{"formula": "the reaction Mo(PhEt)2* + O* → Mo(PhEt)* + cyclo[C(CH2CH3)CHCH(O)CHCHCH]* on Mo(111)", "case": "PhEt: ethylbenzene", "xc": "harmonic transition-state theory on rev-vdW-DF2", "remark": "this method missed its lab check on barriers; an adsorbate's ring lies on the surface, and has nearly left its metal; the barrier may be far too high, as the path may not begin at the reactant's lowest pose; only an estimate, as no saddle converged", "log10(kf/s⁻¹) at 200 °C, per site at unit coverages": 6.5, "log10(kf/s⁻¹) at 300 °C, per site at unit coverages": 7.6, "log10(kf/s⁻¹) at 400 °C, per site at unit coverages": 8.3}
{"formula": "reaction Ru(CH3)Cp(CO)2* → Ru(CH2)Cp(CO)2* + H* on Ru(0001) precovered with 1.9 (Cp) per nm²", "case": "1.59 nm² cell", "xc": "harmonic transition-state theory on r2SCAN+rVV10//rev-vdW-DF2", "remark": "the same calculation in rev-vdW-DF2 missed its lab check on clean surfaces' barriers; may be too fast, as any rise to the separated fragments isn't counted", "decadic logarithm of the forward rate coefficient in s⁻¹ at 200 °C": 8.3, "decadic logarithm of the forward rate coefficient in s⁻¹ at 300 °C": 9.1, "decadic logarithm of the forward rate coefficient in s⁻¹ at 400 °C": 9.6, "log10 of the reactive uptake coefficient at 300 °C, excluding site blocking by the layer": 0.0}
{"formula": "dissociation of adsorbed CH3OH into adsorbed CH3 and OH on Al/Cu-terminated η2-CuAl(001) (axis setting b < c < a)", "xc": "harmonic transition-state theory on r2SCAN+rVV10//rev-vdW-DF2", "remark": "the same calculation in rev-vdW-DF2 missed its lab check on barriers", "decadic logarithm of the forward rate coefficient in s⁻¹ at 200 °C": 1.1, "decadic logarithm of the forward rate coefficient in s⁻¹ at 300 °C": 3.2, "decadic logarithm of the forward rate coefficient in s⁻¹ at 400 °C": 4.8, "log10 of the backward rate constant in site⁻¹ s⁻¹ at 300 °C and unit coverages": -11.6, "log10 of the reactive sticking coefficient at 300 °C": -3.7}
{"formula": "Cl-transfer step from adsorbed RhCl(PF3) to the Rh(100) surface, RhCl(PF3)* → Rh(PF3)* + Cl*", "xc": "harmonic transition-state theory on optB88-vdW//rev-vdW-DF2", "remark": "the same calculation in rev-vdW-DF2 missed its lab check on barriers", "decadic logarithm of the forward rate coefficient in s⁻¹ at 200 °C": 11.4, "decadic logarithm of the forward rate coefficient in s⁻¹ at 300 °C": 11.5, "decadic logarithm of the forward rate coefficient in s⁻¹ at 400 °C": 11.6}
{"formula": "elementary step MoF6* → MoF5* + F* on the Si termination of tetragonal MoSi2(112) at 7.3 nm⁻² H precoverage", "case": "1.24 nm² cell", "xc": "harmonic transition-state theory on optB88-vdW//rev-vdW-DF2", "remark": "the same calculation in rev-vdW-DF2 missed its lab check on clean surfaces' barriers; the layer rearranges into a higher form than its reference, and a lower one may exist; a ligand has nearly left the adsorbed molecule; the surface itself rearranges; the saddle is mainly another motion than the bond's breaking; may be too fast, as any rise to the separated fragments isn't counted", "decadic logarithm of the forward rate coefficient in s⁻¹ at 200 °C": 8.8, "decadic logarithm of the forward rate coefficient in s⁻¹ at 300 °C": 9.4, "decadic logarithm of the forward rate coefficient in s⁻¹ at 400 °C": 9.9}
{"formula": "reaction Al(CH3)2Cl* → Al(CH3)Cl* + CH3* on Al-terminated RuAl(100) precovered with 1.9 PF3 per nm²", "case": "1.07 nm² cell", "xc": "harmonic transition-state theory on r2SCAN+rVV10//rev-vdW-DF2", "remark": "the same calculation in rev-vdW-DF2 missed its lab check on clean surfaces' barriers; an adsorbed state may be short-lived; the surface itself rearranges; may be too fast, as any rise to the separated fragments isn't counted", "decadic logarithm of the forward rate coefficient in s⁻¹ at 200 °C": 4.7, "decadic logarithm of the forward rate coefficient in s⁻¹ at 300 °C": 6.3, "decadic logarithm of the forward rate coefficient in s⁻¹ at 400 °C": 7.4}
{"formula": "the reaction Cu(Me-amd)* → Cu* + Me-amd* on Al-terminated θ-CuAl2(001) precovered with 2.2 Me-amd per nm²", "case": "1.83 nm² cell, Me-amd: N,N'-dimethylacetamidinate", "xc": "harmonic transition-state theory on r2SCAN+rVV10//rev-vdW-DF2", "remark": "the same calculation in rev-vdW-DF2 missed its lab check on clean surfaces' barriers; the surface itself rearranges; it may split as it lands; the layer has a lower arrangement that the search missed; the saddle has no imaginary mode on a rigid slab; may be too fast, as any rise to the separated fragments isn't counted", "decadic logarithm of the forward rate coefficient in s⁻¹ at 200 °C": 11.3, "decadic logarithm of the forward rate coefficient in s⁻¹ at 300 °C": 11.5, "decadic logarithm of the forward rate coefficient in s⁻¹ at 400 °C": 11.6}
{"formula": "surface reaction CH2CH2C(O)CHCCCH_ads → CH2CH2CO_ads + CHCCCH_ads over Ir(100)", "xc": "harmonic transition-state theory on rev-vdW-DF2", "remark": "this method missed its lab check on barriers; close to its periodic image, so may depend on the cell's size; the barrier may be too low, as DFT didn't follow the whole path", "decadic logarithm of the forward rate coefficient in s⁻¹ at 200 °C": 5.5, "decadic logarithm of the forward rate coefficient in s⁻¹ at 300 °C": 6.8, "decadic logarithm of the forward rate coefficient in s⁻¹ at 400 °C": 7.7, "log10 of the backward rate constant in site⁻¹ s⁻¹ at 300 °C and unit coverages": 1.6}